formula  symmetry  case  method  density of states within about 0.2 eV of the Fermi energy [states/eV per atom]
nickel antimony sulfide (NiSbS)  #198  (001) surface plane, 5.9 Å thin film  r2SCAN  0.587